Computed values

ZnHgF₄ (I4₁/a) by r2SCAN+rVV10 → theoretical density 7.39 g cm⁻³, atomization energy per atom 3.10 eV per atom
rock-salt AlN by r2SCAN+rVV10 → theoretical density 4.15 g cm⁻³, atomization energy per atom 5.80 eV per atom; vs experiment: AlN (P63mc): cohesive energy 5.76 eV per atom (heats of formation); AlN (hexagonal, P63mc): density 3.255 g/cm³ (298 K)